First-principles data

added Ru atom in a-SiBCN (8% H), ground-state site in each structural model, averaged over models
functional: DD-PBE0 on r²SCAN geometries
remark: not checked against measurements; the glass is a bond-switching model; the guest binds to a flaw of the glass in some cells; charge or spin leaves the guest in some cells
transition level above valence band (+2/+1): 1.74 eV

fully passivated Si(100)-2×1 with one NH2 on each dimer atom along one side of the row and one H on each along the other, band of the Hf-N stretch of N bonded to two C and Hf (mixed with the rock of CH3 bonded to C; rock of CH3 bonded to N; the higher in wavenumber of 2 such; 2 modes per cell) at the reacting site after the step N-H* + Hf(NEtMe)4 → N-Hf(NEtMe)3* + HNEtMe, cell area 1.2 nm²
functional: GGA-PBEsol
remark: not checked against measurements; the product may have lower forms; rough, from few k-points
infrared intensity (per cell, summed over both in-plane directions): 97 km/mol

CHCHCHCHCHC(a) → CCHCHCHCHC(a) + H(a) on RuAl(110)-Al/Ru
functional: optB88-vdW//rev-vdW-DF2
remark: the same calculation in rev-vdW-DF2 missed its lab check
activation barrier from the adsorbed reactant: 0.51 eV

amorphous ternary oxide containing indium and gallium in a mole ratio of 3 to 1, O atom (bonded to 4 In; 2.98 Å from the defect) at interstitial H (charge -1; as a hydroxyl; nearest metals In at 2.5 Å, Ga at 2.7 Å, In at 2.8 Å, In at 2.8 Å and In at 3.1 Å)
functional: r²SCAN
remark: such values missed their lab check; a learned potential made the glass; metals trap two of the electrons, and in HSE06 such forms are almost never as stable as charge +1
quadrupole coupling C_Q of ¹⁷O: 2.63 MHz
field-gradient asymmetry η: 0.28

m-hafnium(IV) oxide, defect pair of an In atom occupying a Hf lattice site and a Nb atom occupying a Hf lattice site, charge +1, spin 1/2, about C1 symmetry, nucleus: Nb with 7 O at 1.88 to 2.26 Å, part of the defect, 3.75 Å from the atom with the most spin
functional: PBEsol on HSE06 geometries
remark: transition-metal guests' couplings missed their lab check
isotropic ⁹³Nb hyperfine coupling a: -2.25 MHz
axial ⁹³Nb hyperfine coupling b (A∥ = a + 2b): 0.04 MHz

amorphous SiO2 with 4.1 OH groups/nm², C atom (bonded to 2 H, O and C; one of 4 alike) of intact adsorbed Hf(OEt)4, 0.34 nm⁻² coverage
functional: PBEsol ΔSCF on r²SCAN+rVV10 geometries
remark: its lab check passed, but had no case like this; one small patch, and a learned potential made the glass; the surface is metastable, as it has a lower form; at best metastable, as a reacted form is lower
core-level C 1s binding energy (from the vacuum level of the adsorbate-free surface, calibrated to one measured line): 291.85 eV

a-InGaZnO (In:Ga:Zn = 1:1:2), O atom (neighbours In at 2.04 Å (which has 5 O), In at 2.12 Å (6 O), In at 2.23 Å (6 O), Zn at 2.25 Å (5 O); 3.05 Å from the defect) at an O vacancy (charge +2; the missing O was bonded to 2 In, 1 Ga and 1 Zn; nearest metals In at 2.3 Å, Zn at 2.5 Å, Ga at 2.8 Å, In at 2.8 Å and Ga at 3.0 Å), spectral broadening 1 eV, measured ZnO peak used as the energy calibration standard
functional: r²SCAN with a full core hole
remark: not checked against measurements; a learned potential made the glass
peak cross-section of the O K-edge absorption (1st of 2 peaks): 0.89 Mb
peak cross-section of the O K-edge absorption (2nd of 2 peaks): 0.78 Mb

aqueous Si-N bond-breaking etch reaction between two HF molecules and the SiH(OH)2-NHSiH3 cluster model of SiN_x, explicit solvation by 3 extra waters, 1 molar etchant in preassociated form, associative channel
functional: ωB97M-V/C-PCM//B3LYP-D4
remark: this method missed its lab check; ωB97M-V's Si-N barriers are far below those from measured etch rates
Gibbs energy barrier at 25 °C (largest rise from the reactants or any minimum reached first): 48.3 kJ/mol
log10 of the Eyring rate per bond in s⁻¹ (25 °C, 1 mol/L of preassociated etchant): 4.3

the reaction SiH3CH3* → SiH2CH3* + H* on Si-terminated CoSi2(111) precovered with 2.7 Me-amd per nm², 1.49 nm² cell, Me-amd: N,N'-dimethylacetamidinate
functional: harmonic transition-state theory on r²SCAN+rVV10//rev-vdW-DF2
remark: the same calculation in rev-vdW-DF2 missed its lab check on clean surfaces' barriers; the layer rearranges into a lower form than its reference; the layer has a lower arrangement that the search missed; counts from the reactant's rearranged layer; the top may be too high, as its layer is in a higher form than the reactant's
log10 of the forward rate constant in s⁻¹ (200 °C): 4.6
log10 of the forward rate constant in s⁻¹ (300 °C): 5.7
log10 of the forward rate constant in s⁻¹ (400 °C): 6.4

V2N (divanadium nitride) (P-31m), In interstitial defect
functional: PBEsol on r²SCAN geometries
remark: not checked against measurements
solution energy (against bulk In): 7.63 eV

surface reaction HCOOH* → COOH* + H* on the (111) face of iridium at an initial methylcyclopentadienyl (MeCp) coverage of 1.9 nm⁻², surface cell area 1.61 nm²
functional: optB88-vdW//rev-vdW-DF2
remark: not checked against measurements
reaction energy (each species adsorbed separately): -0.75 eV

F diffusion along the coincidence interface of Rh(111) with bcc Ta(110), matched at 6:5 surface cells, rotated by 19.5°, Ta strained by -0.4% and -2.4%
functional: r²SCAN
remark: this method missed its lab check; an idealized interface; metastable, as the host can rebuild around the defect; may depend on the cell's width; the defect probably lies lower away from the interface
activation energy in the easiest direction minus the bulk's: -1.86 eV
activation energy in the easiest direction minus the bulk's, plus the segregation energy: -3.33 eV

a-InGaZnO (In:Ga:Zn = 2:1:3), In atom (with a share of the trapped electrons; neighbours O at 2.12, 2.14, 2.14 and 2.25 Å; nearest metal In at 3.18 Å; 2.01 Å from the defect) at an O vacancy (charge 0; the missing O was bonded to 3 In; nearest metals In at 1.9 Å, In at 2.0 Å, In at 2.6 Å, Ga at 2.7 Å and Ga at 3.2 Å)
functional: r²SCAN
remark: not checked against measurements; a learned potential made the glass; with the core hole its sign may differ
initial-state In 1s binding-energy shift (relative to its element's mean in the defect-free film): 0.04 eV
initial-state In 1s binding-energy shift (relative to the same atom without the defect): 0.22 eV

reaction Ru(C6H6)(chd)* → Ru(cyclo[CCHCHCHCHCH])(chd)* + H* on Ru(10-11), chd: 1,3-cyclohexadiene
functional: harmonic transition-state theory on RPBE//rev-vdW-DF2
remark: an adsorbate's ring lies on the surface, and has nearly left its metal
log10 of the backward rate constant in s⁻¹ (300 °C, per site at unit coverages): -12.3

(0001) slab in vacuum with 6 cation layers cleaved from bulk wurtzite GaN (space group P6_3mc), 3 H⁺ on the negative surface balanced by as many OH⁻ on the positive surface, adsorbed in a 35 Å² (2×2) cell
functional: one-shot HSE06 on r²SCAN+rVV10 orbitals and geometries
remark: not checked against measurements; sensitive to the arrangement of H; the k-mesh can miss a band edge
ionisation energy (polarization's positive face): 5.69 eV
electron affinity (polarization's positive face): 2.59 eV

beta-trisilicon tetranitride, Bi atom occupying a Si lattice site, charge 0, spin 1/2, about Cs symmetry, nucleus: Si with 4 N at 1.69 to 1.76 Å, 1.69 Å from the atom with the most spin, mean of 2 alike
functional: DD-PBE0 on HSE06 geometries
remark: this charge is never the stable one
net spin on the atom (in its Voronoi cell): 0.003 electrons

AlSb (aluminium antimonide) (F-43m), C atom occupying an Al lattice site, q = -1, n_def = 1 × 10²⁰ cm⁻³, no scattering by free carriers
functional: PBEsol (partly with r²SCAN force constants) + T-matrix and Boltzmann transport
remark: the same calculation in r2SCAN missed its lab check on dopants that give free carriers; the defect's scattering is probably a little low; from a small supercell, whose images affect the defect strongly
mean phonon-defect scattering rate from the force-constant change alone (0.5 THz): 0.11 ns⁻¹
mean phonon-defect scattering rate from the force-constant change alone (1 THz): 2.5 ns⁻¹
mean phonon-defect scattering rate from the force-constant change alone (1.5 THz): 22 ns⁻¹
mean phonon-defect scattering rate from the force-constant change alone (2 THz): 38 ns⁻¹
mean phonon-defect scattering rate from the force-constant change alone (3 THz): 8.2 ns⁻¹

clean InP(110) surface, Si atom (in Cl3Si; bonded to 3 Cl, and to P of the surface) of the adsorbed product of the step Si2Cl6 → SiCl3* + SiCl3* (SiCl3 = trichlorosilyl), 0.68 nm⁻² coverage
functional: r²SCAN ΔSCF on r²SCAN+rVV10 geometries
remark: not checked against measurements; the product may have lower forms
core-level Si 2p3/2 binding-energy shift (relative to Si bonded to 3 Cl and Si in gaseous Si2Cl6): -1.24 eV
initial-state part of the Si 2p3/2 shift (relative to Si bonded to 3 Cl and Si in gaseous Si2Cl6): 0.47 eV
final-state (screening) part of the Si 2p3/2 shift (relative to Si bonded to 3 Cl and Si in gaseous Si2Cl6): -1.71 eV

a-InGaZnO (In:Ga:Zn = 2:1:2), O atom (bonded to 1 In and 3 Zn; 2.53 Å from the defect) at interstitial H (charge -1; as a hydroxyl; nearest metals Zn at 2.4 Å, In at 2.5 Å, Zn at 2.7 Å, In at 2.9 Å and In at 3.0 Å)
functional: LAK on r²SCAN geometries
remark: such values missed their lab check; a learned potential made the glass; it may ionize in a larger cell; metals trap two of the electrons, and in HSE06 such forms are almost never as stable as charge +1
quadrupole coupling C_Q of ¹⁷O: -3.01 MHz

one Cd atom on free-standing monolayer 1H-TaS2 with O in place of one S of the upper face, where it lands from above
functional: rev-vdW-DF2
Bader charge of Cd: 0.56 e
Hirshfeld moment of Cd: 0.15 μB
net spin moment: 0.18 μB
shortest Cd-O distance: 2.58 Å
shortest Cd-S distance: 2.83 Å

4-atom tin nucleus on the surface of monolayer WS2, most favorable adsorption geometry found, cluster unreacted with the surface
functional: rev-vdW-DF2
remark: the same calculation in r2SCAN+rVV10 missed its lab check; the program warned about an electronic state; a cluster changed between flat and heaped in this method; the flat form isn't level
binding energy per atom against free atoms (positive if bound): 2.51 eV

monoclinic zirconium(IV) oxide (P2_1/c), defect pair of a Sr atom occupying a Zr lattice site and a F interstitial defect, global-minimum configuration found for each charge state
functional: HSE
remark: not checked against measurements
lowest principal value of the elastic dipole (positive if it expands the crystal) (charge -3, Fermi level at the valence band top): 13.3 eV
middle principal value of the elastic dipole (positive if it expands the crystal) (charge -3, Fermi level at the valence band top): 18.8 eV
highest principal value of the elastic dipole (positive if it expands the crystal) (charge -3, Fermi level at the valence band top): 28.2 eV

conversion of [TiO(H2O)5]²⁺ to [Ti(C10H14N2O8)(H2O)2]²⁺ in water with uptake of one C10H16N2O8 and loss of 4 H2O, ligand, in any protonation state: ethylenediaminetetraacetate
functional: r²SCAN-D4/SMD//B3LYP-D4 with 12 explicit outer waters
remark: not checked against measurements, and ωB97M-V/SMD's mean absolute error on binding constants is 2.5 log units; a species often fell apart among outer waters
log10 of the equilibrium constant at 25 °C: 7.0

PtF6···HBr precursor complex on the gas-phase protolysis pathway to PtBrF5 + HF, triplet state
functional: r²SCAN-D4//ωB97X-D3(BJ)
remark: not checked against measurements; strong spin-orbit coupling is left out
enthalpy at 298 K relative to the separated reactants: -12.4 kJ/mol

rutile TiO2 with 2 Al for Ti and 1 O vacancy in 8 formula units, lowest arrangement found, (001) film clamped to the lattice of RuO2, space group Cm, the ideal rutile cell's axes a ≤ b
functional: GGA-PBEsol
remark: not checked against measurements; the film keeps a shear from its dopants' order
lattice constant a: 4.467 Å
lattice constant b: 4.467 Å
lattice constant c: 2.986 Å

a-InGaZnO (In:Ga:Zn = 4:1:1), O atom (bonded to 3 In; to 4 In without the defect; 3.67 Å from the defect) at interstitial H (charge -1; as a hydroxyl; nearest metals Ga at 2.4 Å, In at 2.7 Å, In at 2.7 Å, In at 2.9 Å and In at 3.1 Å)
functional: r²SCAN
remark: such values missed their lab check; a learned potential made the glass; metals trap two of the electrons, and in HSE06 such forms are almost never as stable as charge +1; includes a lasting rearrangement of the glass
quadrupole coupling C_Q of ¹⁷O: 3.54 MHz
field-gradient asymmetry η: 0.07

Mo interstitial in a-SrTiO3, E_F halfway between the valence and conduction band edges
functional: DD-PBE0 on r²SCAN geometries
remark: not checked against measurements; a learned potential made the glass
most stable charge state: 4 e

HI adsorbed on Rh(111) precovered with 1.9 acac per nm², 1.57 nm² cell, acac: acetylacetonate
functional: rev-vdW-DF2
remark: this method missed its lab check on clean surfaces
adsorption energy (negative if bound): -0.68 eV

a single Nb adatom on Ta(110), unreacted with the surface
functional: RPBE
remark: the same calculation in r2SCAN+rVV10 missed its lab check
binding energy against the free atom (positive if bound): 5.45 eV

rock salt AlN with Mg on 6.25% of the cation sites and compensating vacancies on 2.08% of the N sites, stress-free, one quasi-random Al45Mg3N47 cell
functional: r²SCAN+rVV10
remark: this method missed its lab check
energy relative to the wurtzite phase: 228.0 meV per formula unit

reaction SiH3CH3* → CH3* + SiH3* on Si-terminated C54-TiSi2(111) precovered with 10.3 CH3 per nm², surface cell area 1.36 nm²
functional: RPBE//rev-vdW-DF2
remark: the surface itself rearranges; the layer rearranges into a lower form than its reference; the layer has a lower arrangement that the search missed; counts from the reactant's rearranged layer; may include a further rebuilding of the surface; the barrier may be too low, as DFT didn't follow the whole path; the reactant is unbound in this method, so this means little
activation barrier from the adsorbed reactant: 3.35 eV

alpha-beryllium monoxide, diffusion of O-site F via O vacancies, path: the lowest for long-range travel within one plane, charge +1
functional: r²SCAN
remark: a rival form or path lies close; not checked against measurements
lowest principal value of the saddle's elastic dipole less the ground state's orientation average (positive if it expands the crystal): 2.4 eV
middle principal value of the saddle's elastic dipole less the ground state's orientation average (positive if it expands the crystal): 3.4 eV
highest principal value of the saddle's elastic dipole less the ground state's orientation average (positive if it expands the crystal): 11.8 eV